{"compound": "Zn2SbMn3O8", "space_group": "R-3m", "method": "r2SCAN", "remark": "not the ground state", "theoretical band gap [eV]": 0.0}
{"compound": "ordered Mg0.75Zn0.25Se0.25S0.5Te0.25", "space_group": "Fmm2", "method": "PBEsol", "formation energy from the elements [eV per atom]": -1.1}